Calculated properties

Task: estimate the r²SCAN result for La$_{2}$Rh$_{3}$Ge (R$\bar{3}$m, no. 166).
Answer: bulk elastic modulus 128 GPa

Q: What does r²SCAN give for HfTiSnC (P63mc)?
A: The bulk elastic modulus is 145 GPa.

Task: estimate the r²SCAN result for Sr$_{2}$GeO$_{4}$ (Fddd, no. 70).
Answer: bulk elastic modulus 87 GPa

Q: What does r²SCAN give for Y6IrO12 (R-3)?
A: The bulk elastic modulus is 155 GPa.

Q: What does r²SCAN give for paraelectric LiNbO$_{3}$ (R$\bar{3}$c, no. 167)?
A: The bulk elastic modulus is 159 GPa.
Experimentally, LiNbO3 (trigonal, R3c) has a bulk modulus of 114.9 GPa (single crystal, 293 K, Hill average of single-crystal constants, adiabatic, resonance).

Task: estimate the r²SCAN result for NbPd$_{5}$Cu$_{2}$ (I4/mmm, no. 139).
Answer: bulk elastic modulus 191 GPa

Q: What does r²SCAN give for Ba2CaMg16 (R3m)?
A: The bulk elastic modulus is 31 GPa.

Task: estimate the r²SCAN result for CaLa$_{2}$Pt$_{2}$ (P4/mbm, no. 127).
Answer: bulk elastic modulus 69 GPa